First-principles data

| formula | space group | theory | energy of mixing from Cu2HgSnSeTe3 and Cu2HgSnSTe3 in the Cm structure [meV/atom] |
|---|---|---|---|
| Sn2Hg2Cu4SeSTe6 | Cm, no. 8 | PBEsol | 0.761 |